Ag3NbZn2 (P4/mmm, no. 123), lattice fixed to that of NbPd3Zn2; DFT (r2SCAN); density of states within about 0.2 eV of the Fermi level 0.451 states/eV per atom
delta′-dititanium nitride (I4_1/amd, no. 141); v2-sregTM; density of states within about 0.2 eV of the Fermi level 0.435 states/eV per atom